LaZrCu (Cmcm)
functional: vdW-DF
average DOS within approximately ±0.2 eV of the Fermi level: 1.015 states/eV per atom

PdNb2S6 (C2/m)
functional: HISS
average DOS within approximately ±0.4 eV of the Fermi level: 0.040 states/eV per atom

hexagonal PtPd₃ (P6̄m2, no. 187)
functional: r2SCAN+SOC
average DOS within approximately ±0.4 eV of the Fermi level: 1.603 states/eV per atom

Sc₅HfZn₆, (010) film, about 14 Å thick ({110} on the underlying cubic axes)
functional: r²SCAN
E_vac − EF: 3.87 eV

orthorhombic WMoRu₅Ag (Amm2, no. 38)
functional: PBEsol
average DOS within approximately ±0.4 eV of the Fermi level: 0.765 states/eV per atom

Zr2TiPdNi3As4 (Pm), Rh substituting for Pd, 1 in 4
functional: r²SCAN
cell parameter a: 6.393 Å
unit-cell parameter b: 3.793 Å
c: 7.294 Å
⟨d⟩ from the doped site to its 10 NNs: 2.739 Å
atomic volume change ΔΩ/Ω0: -0.335 %

tetragonal Ti₂TaNbC₄ (P4mm, no. 99)
functional: r²SCAN
average DOS within approximately ±0.4 eV of the Fermi level: 0.263 states/eV per atom

orthorhombic Pb₂SnSe₃ (Cmmm, no. 65), (100) face, 9.1 Å film
functional: WC
remark: doubtful: it includes the strain energy of another functional's geometry
specific surface energy: 0.27 J m-2

tetragonal AgCu₂I₄ (I4̄, no. 82), neutral Cu-on-Ag antisite defect, 35-atom cell
functional: r²SCAN
mean outward relaxation of the nearest neighbours around the defect: -0.202 Å
maximum displacement of a host atom from its unrelaxed position: 0.208 Å

tetragonal LaAu₂Zn₂ (I4/mmm, no. 139), (100) face, 8.2 Å film
functional: HSE06
remark: doubtful: it includes the strain energy of another functional's geometry
specific surface energy: 1.04 J m-2

orthorhombic CrSeI (Pmmn, no. 59), sheet, 1 layer
functional: HSEsol
magnetic moment per atom: 1.00 Bohr magnetons per atom

Nb2S5 (C2/c)
functional: r²SCAN
formation energy per atom: -0.89 eV per atom

tetragonal Li₂HgBr₄ (P4̄2m, no. 111), neutral Li vacancy, 28-atom cell, from the pure elements
functional: PBEsol
E_form: 4.10 eV

trigonal ordered Hf₀.₅Zr₀.₅O (P321, no. 150)
functional: optB86b-vdW
remark: doubtful: it includes the strain energy of another functional's geometry
formation energy per atom: -2.88 eV per atom

trigonal Fe₆Ga₂B (P31m, no. 157)
functional: r²SCAN
average DOS within approximately ±0.4 eV of the Fermi level: 0.490 states/eV per atom
spin polarization near the Fermi level: -58.62 %
maximum site-projected spin moment: 2.760 μ_B

orthorhombic Na₂MoO₄ (sodium molybdate) (Fddd, no. 70), substitutional Nb on the Mo site, 1 in 4
functional: TASK
M_tot per cell: 0.997 μ_B
maximum site-projected spin moment: 0.227 μ_B

trigonal SrScPt₂Ga₂ (P3̄m1, no. 164), (101̄0) face, 11.4 Å film
functional: N12
E_vac − EF: 3.80 eV

tetragonal Mg₂Zn₃S₄Se (I4̄m2, no. 119)
functional: PBEsol
bulk modulus: 67 GPa

monoclinic W₂V₂S₅Te₃ (Pm, no. 6)
functional: LDA
mean atomic volume: 19.4 Å³ per atom

trigonal Sn₂Ge₃C (P3m1, no. 156), substitutional N on the C site, 1 in 4
functional: LAK
average DOS within approximately ±0.4 eV of the Fermi level: 0.144 states/eV per atom

Ga4PAs2Sb (P-42m), neutral P-on-As antisite, 32-atom cell, from the pure elements
functional: HSE06
E_form: -0.01 eV

monoclinic Fe₂Ir₅Ni₂ (C2/m, no. 12)
functional: HSE06
remark: not the ground state
calculated bandgap energy: 0.00 eV

tetragonal GaBAs₂ (I4̄2d, no. 122), substitutional Be on the Ga site, 1 in 16
functional: r²SCAN
cell parameter a: 5.251 Å
c: 10.19 Å
⟨d⟩ from the doped site to its 4 NNs: 2.274 Å
atomic volume change ΔΩ/Ω0: -0.882 %

rhombohedral Ca₂Rh₃Ni (R3̄m, no. 166), substitutional Mn on the Ni site, 1 in 4
functional: PBEsol
cell parameter a: 5.304 Å
c: 12.35 Å
⟨d⟩ from the doped site to its 6 NNs: 2.548 Å
atomic volume change ΔΩ/Ω0: 0.891 %